First-principles data

Compound & Symmetry & Theory & Remark & Energy relative to the composition-weighted average of Sr2HfTiO6 and Pb2HfTiO6 in their I4/m forms [meV atom⁻¹] \\
\hline
SrPbHfTiO6 & I-4 & WC & doubtful: it includes the strain energy of another functional's geometry & -0.837 \\